DFT results

Compound & Symmetry & Case & Method & Remark & Result \\
\hline
adsorbate-free rutile-type TiO$_2$(110) & - & ordered monolayer of the carboxylic acid C19H38O2 (R-COOH → RCOO* + H*, R = octadecyl, H* on a surface anion), packing density 2.61 molecules/nm², 1 per supercell & optB88-vdW on rev-vdW-DF2 geometries & not checked against measurements; sensitive to the slab's thickness & grafting energy per molecule from the vapour onto the ungrafted surface (favourable when negative) -3.79 eV \\
m-HfO$_2$ & - & Fe interstitial defect (Fe$_\text{i}$), overall spin moment 3 μB when the defect charge is +1, 2 μB when it is 0 & r2SCAN & such values missed their lab check & relaxation energy in charge state +1, from the equilibrium geometry of charge state 0 0.88 eV; relaxation energy in charge state 0, from the equilibrium geometry of charge state +1 1.04 eV \\
F-terminated Ge(110) (one F per surface Ge atom) & - & etch step (*Ge)(*GeF)GeF2 + HF(g) → (*Ge)GeF3 + *GeHF (HF breaking the Ge-Ge chain bond; once the site has reacted with 1 F2), 1.36 nm² supercell & rev-vdW-DF2//r2SCAN+rVV10 & not checked against measurements & initial-state adsorption energy E$_{ad}$ (negative for binding) -0.38 eV; reaction energy from separated reactants to product -0.27 eV \\
oxygen interstitial near the interface between orthorhombic Hf$_{0.5}$Zr$_{0.5}$O$_2$(100) and amorphous Al$_2$O$_3$ & - & 4.7 Å into the orthorhombic Hf0.5Zr0.5O2 from interface 2, bonded to 1 Hf + 2 Zr at charge 0, bonded to 2 Hf + 2 Zr at charge -2 & HSE06 & one site in one model; the defect moves or rebonds away from this site; its depth differs with its charge; this method missed its lab check; includes rebonding & mass-weighted displacement ΔQ between charge states 0 and -2 14.4 amu^½ Å \\
(10$\bar{1}$0) α-quartz SiO$_2$ bearing 7.6 vicinal OH groups per nm² & - & etch step (*O)2SiF2 + HF(g) → (*O)SiF3 + *OH (HF breaking the Si-O back bond; once the site has reacted with 1 HF), 1.31 nm² supercell & HSE06-D3(BJ)//r2SCAN+rVV10 with a ωB97M-V cluster correction & r2SCAN+rVV10 missed its lab check on barriers & barrier height ΔE‡ above the adsorbed pre-reaction complex 1.67 eV; transition-state energy relative to the separated reactants 0.96 eV; activation energy of the reverse reaction 1.23 eV \\
In-Ga-Zn oxide (amorphous, 1:1:4 metal atomic ratio) & - & Zn atom (bonded to 4 O; 3.81 Å from the defect) at an O vacancy (charge 0; the missing O was bonded to 4 Zn; nearest metals Zn at 1.6 Å, Zn at 1.7 Å, Zn at 1.8 Å, Zn at 1.8 Å and Ga at 3.5 Å) & LAK on r2SCAN geometries & such values missed their lab check; a learned potential made the glass & ⁶⁷Zn NMR quadrupolar coupling parameter C_Q -30.1 MHz \\
bilayer of BiTeCl (Te-Bi-Cl from the bottom) in AbC BcA stacking & - & stacking notation starts at the bottom, capitals mark anions & r2SCAN+rVV10 & not checked against measurements & relative energy with respect to AbC AbC stacking 0.54 meV per unit cell; dipole potential step (upper vacuum relative to lower vacuum) -1873.6 mV; interlayer electron transfer (bottom to top) -2.66 ×10¹² cm⁻² \\
bulk GaF3 & R-3c & etch reaction GaF3(s) + H2(g) → GaHF2(g) + HF(g) & rev-vdW-DF2//r2SCAN+rVV10 & only r2SCAN+rVV10 has a lab check's verdict & overall reaction energy, normalised to the number of atoms removed 2.47 eV \\
HfO$_2$ in the tetragonal P42/nmc phase with 6.25% lanthanum and 6.25% tantalum substitution on the cation sublattice & - & ε$_{xx}$ = ε$_{yy}$ = -2% referred to the polar phase's (001) plane, this phase's own lowest-energy orientation, one SQS realization, Hf$_{28}$La$_2$Ta$_2$O$_{64}$ & r2SCAN+rVV10 & this method missed its lab check; the tetragonal cell is distorted, and is tetragonal only on average & total energy relative to the ferroelectric orthorhombic (Pca2_1) film 23.9 meV per formula unit \\
diamond cubic Si & Fd$\bar{3}$m & Se at a substitutional site (Se$_\text{Si}$), neutral defects, 1 × 10²⁰ cm⁻³, 300 K, RTA & HSE06 (partly with r2SCAN force constants) + T-matrix and Boltzmann transport & the same calculation in r2SCAN missed its lab check; rough, as its electronic state depends on the k-points; the force constants are rough & frequency below which phonons contribute 50% of κ$_L$ 1.3 THz; phonon mean free path (MFP) at which cumulative κ reaches 50% of the total 2000 nm \\
the reaction CoCl2* → CoCl* + Cl* on Si-terminated CoSi2(111) precovered with 5.4 Co per nm² & - & 1.12 nm² cell & rev-vdW-DF2 & this method puts whole depositions too far uphill & reaction energy at infinite separation of the adsorbed species 0.20 eV \\
amorphous InGaZnO4 & - & In atom (bonded to 5 O; 3.81 Å from the defect) at an O vacancy with one H 2.6 Å away (charge -1; as H on metal; the missing O was bonded to 1 In, 1 Ga and 1 Zn; the metals nearest to the vacant site are In at 1.5 Å, Ga at 1.6 Å, Ga at 2.6 Å, Ga at 3.5 Å and Ga at 3.6 Å) & HSE06 on r2SCAN geometries & such values missed their lab check, which had only other elements; a learned potential made the glass; the structure isn't a minimum in HSE06; metals trap two of the electrons, and in HSE06 such forms are almost never as stable as charge +1 & nuclear quadrupole interaction constant C_Q(¹¹⁵In) 288 MHz \\
non-crystalline In$_2$O$_3$ & - & In atom (bonded to 5 O; 3.33 Å from the defect) at interstitial H (charge -1; as H on metal; nearest metals In at 2.0 Å, In at 2.1 Å, In at 2.4 Å, In at 2.8 Å and In at 3.3 Å) & r2SCAN & not checked against measurements; a learned potential made the glass; usually not the lowest form at this charge; without the cell's charged background, about 0.2 eV higher per unit of positive charge; with the core hole its sign may differ & In 1s BE shift (initial state only) vs. mean In BE of the defect-free film 0.23 eV; initial-state indium 1s core-electron binding energy minus that of the same atom without the defect 0.04 eV \\
ZnO & P63mc & Al on Zn's site at the threading edge (a-type) dislocation, Burgers vector 1/3⟨11-20⟩, line along [0001], glide plane (1-100), core structure: 8 ring, one defect per 10.4 Å of line & r2SCAN & this method missed its lab check in Si & binding energy to the dislocation (positive = attractive) at a Fermi level 0.18 eV above the VBM 0.38 eV; binding energy to the dislocation (positive = attractive) at a Fermi level 1.19 eV above the VBM 0.38 eV \\
Si(OCH$_3$)$_3$(CH$_2$CH$_2$CH$_3$)···cyclo[NHSiH$_2$NHSiH$_2$] reactant complex leading to Si(OCH$_3$)$_2$(CH$_2$CH$_2$CH$_3$)(NHSiH$_2$NHSiH$_2$OCH$_3$) in the gas phase & - & singlet; second reactant: a molecular model of a silazane ring of two Si; surface modeled: silicon nitride & ωB97X-D3(BJ) & a structure keeps a stray imaginary mode & relative entropy at 298 K and 1 bar (vs. separated reactants) -155.6 J/(mol K) \\
β-Ga2O3 & C2/m & S on O's site next to a vacancy of O, in its lowest form at each charge & HSE06 & the pair may not be bound; not checked against measurements & variation in defect formation energy with Fermi level at the top of the valence band, charge state +4, isotropic volume change of -1.5% 274 meV; variation in defect formation energy with Fermi level at the top of the valence band, charge state +4, isotropic volume change of +1.5% -283 meV; formation energy at -2% (001) biaxial strain relative to the unstrained crystal, charge state +4, Fermi level at the valence band maximum 175 meV; formation energy at +2% (001) biaxial strain relative to the unstrained crystal, charge state +4, Fermi level at the valence band maximum 184 meV; formation energy relative to the unstrained crystal at -1% strain under [100] uniaxial stress, charge +4, Fermi energy at the valence band edge -57 meV; formation energy relative to the unstrained crystal at +1% strain under [100] uniaxial stress, charge +4, Fermi energy at the valence band edge 63 meV \\
bare InP (110) substrate & - & N atom (bonded to 2 C and Si, and to In of the surface) of intact adsorbed SiMe3(NMe2), θ = 0.68 nm⁻² & HSE06 ΔSCF on r2SCAN+rVV10 geometries & not checked against measurements & N 1s BE shift referenced to N attached to 2 C and one Si in TMSDMA vapor 0.45 eV \\
polar Pca2_1 ZrO$_2$(111) slab between the (0001) faces of two ruthenium electrodes shorted together & - & 6 cation planes thick, hcp Ru strained to fit the film, abrupt single-domain model, polarization counted from cubic fluorite, with 1/2 O added and 1/2 H added for each outermost cation at its top interface, polarized toward the top interface & HSE06 band edges on the r2SCAN+rVV10 line-up & this method missed its lab check & electron injection barrier at the electrode from which the polarization points away 2.11 eV; electron injection barrier at the electrode to which the polarization points 2.72 eV; depth of the valence-band maximum below the electrode Fermi level (P away from the interface) 3.42 eV; hole barrier height for polarization directed toward the interface 2.82 eV \\
H2 adsorbed on bare In0.5Ga0.5As(110) & - & coverage 0.69 per nm², intact & ωB97M-V//r2SCAN+rVV10 & the same calculation in r2SCAN+rVV10 missed its lab check; the alloy is an ordered stand-in & adsorbate binding energy E$_b$ (more negative = stronger binding) -0.12 eV \\
amorphous In-Zn oxide (In:Zn = 1:3) & - & Zn atom (bonded to 4 O; 3.95 Å from the defect) at an O vacancy holding two H (charge 0; as two H on metals; the missing O was bonded to 3 In and 1 Zn; nearest metals In at 1.7 Å, Zn at 2.3 Å, In at 2.4 Å, In at 2.7 Å and In at 3.6 Å) & r2SCAN & such values missed their lab check; a learned potential made the glass & ⁶⁷Zn NMR quadrupolar coupling parameter C_Q 19.4 MHz; asymmetry η$_Q$ of the quadrupole coupling tensor 0.38 \\
In-Ga-Zn oxide (amorphous, 1:4:1 metal atomic ratio) & - & O atom (bonded to 3 Ga; 3.94 Å from the defect) at interstitial H (charge -1; as a hydroxyl; nearest metals Ga at 2.3 Å, Ga at 2.4 Å, Ga at 2.6 Å, Ga at 2.7 Å and Ga at 2.8 Å) & LAK on r2SCAN geometries & such values missed their lab check; a learned potential made the glass; metals trap two of the electrons, and in HSE06 such forms are almost never as stable as charge +1; includes a lasting rearrangement of the glass & ¹⁷O quadrupole coupling C_Q (eQV_zz/h) 5.26 MHz \\
bare Pt(111) & - & N atom (in N2; bonded to N) of reacted N2O (split into N2 (on Pt) and O (on Pt)), coverage 0.94 per nm² & r2SCAN+rVV10 & other products may be lower & d(N–N) 1.10 angstrom; height above the topmost non-hydrogen atom of the adsorbate-free surface 3.2 angstrom \\
a-InZnO (In:Zn = 1:5) & - & O atom (bonded to 1 In and 3 Zn at 2.00 to 2.24 Å), quenched, defect-free, sample ID 5 & r2SCAN & such values missed their lab check; a learned potential made the glass & ¹⁷O quadrupole coupling C_Q (eQV_zz/h) -3.91 MHz; asymmetry η$_Q$ of the quadrupole coupling tensor 0.71 \\
monoclinic (P21/c) HfO2 with Tm on 6.25% of the cation sites and compensating vacancies on 1.56% of the O sites & - & stress-free, one quasi-random Hf30Tm2O63 cell & LDA & not checked against measurements & energy referenced to the polar Pca21 structure -41.0 meV per formula unit \\
In-Ga-Zn oxide (amorphous, 5:1:6 metal atomic ratio) & - & O atom (neighbours Ga at 1.85 Å (which has 4 O), Zn at 1.94 Å (4 O), In at 2.14 Å (6 O)), quenched, defect-free, sample ID 7 & LAK ΔSCF on r2SCAN geometries & not checked against measurements; a learned potential made the glass & O 1s core-level binding energy shift relative to the O average in the defect-free film 0.14 eV \\
trilayer MoSe$_2$–WSe$_2$–MoSe$_2$ stacked AbA–BcB–CbC from the bottom up & - & stacking written from the bottom layer up, anion sites capitalized, lattice mismatch fully accommodated by strain & optB86b-vdW & not checked against measurements; sensitive to the choice of valence shells & interlayer E$_{bind}$ (per interface) 25.01 meV/Å² \\
monoclinic ZrO2 & P21/c & Al on Zr's site next to Y on Zr's site, charge -1, spin 1/2, about C1 symmetry, nucleus: Zr with 7 O at 2.05 to 2.28 Å, 6.76 Å from the atom with the most spin & r2SCAN on HSE06 geometries & this charge is never the stable one & e²qQ/h (⁹¹Zr) -23.5 MHz; local spin population from Voronoi analysis 0.000 electrons \\
Ru & P6$_3$/mmc & cleavage fracture on a (0001) plane decorated with Pb_Ru substitutional defects, Γ_Pb = 3.95 nm⁻² (1 per 4 primitive 2D cells), cell charge q = 0, cleaved between atomic planes spaced by 2.13 Å & r2SCAN & r2SCAN probably overstates the clean faces' magnetism & normal traction T$_n$ at rigid opening δ = 2.2 Å 5.40 GPa \\
PtCl₂(CO)₂ adsorbed on Si-terminated PtSi(011) (axes b < a < c) carrying 5.7 preadsorbed Cl per nm² & - & 1.58 nm² cell & RPBE//rev-vdW-DF2 & a rough estimate, and no saddle; the path's top lies elsewhere & E$_{pen}$ through the adlayer (relative to the gas phase) 2.60 eV \\
isolated Mg adatom on Cu(111) at an A step (square microfacet) & - & - & transition-state theory on PBEsol with r2SCAN+rVV10's prefactor & the same calculation in r2SCAN+rVV10 missed its lab check on barriers & single-path hop rate of a step-attached adatom along the step foot at 25 °C 8.5e+09 s⁻¹; single-path hop rate of a step-attached adatom along the step foot at 100 °C 2.9e+10 s⁻¹; single-path hop rate of a step-attached adatom along the step foot at 250 °C 1.2e+11 s⁻¹ \\
originally adsorbate-free NiSi(010) (space group setting Pnma, shortest cell edge b) after an uptake of 28.3 O atoms/nm² & - & removal of one surface atom as SiO(g), surface unit cell of 1.13 nm² & rev-vdW-DF2//r2SCAN+rVV10 & not checked against measurements; a rebuilt layer, which a real surface needn't reach; an upper bound; r2SCAN+rVV10's magnetism here may be an artefact; the starting surface has a lower form & energy cost of removal at the easiest site found, with any ligands abstracted from the surface 6.07 eV \\
a-GaZnO (Ga:Zn = 1:5) & - & O atom (neighbours Ga at 1.88 Å (which has 4 O), Zn at 1.93 Å (4 O), Zn at 2.09 Å (4 O), Zn at 2.10 Å (4 O); 1.54 Å from the defect) at an O vacancy (charge +2; the missing O was bonded to 1 Ga and 3 Zn; nearest metals Zn at 1.8 Å, Zn at 2.1 Å, Zn at 2.3 Å, Ga at 2.5 Å and Zn at 3.2 Å) & LAK on r2SCAN geometries & such values missed their lab check; a learned potential made the glass & ¹⁷O quadrupole coupling C_Q (eQV_zz/h) -2.99 MHz; asymmetry η$_Q$ of the quadrupole coupling tensor 0.34 \\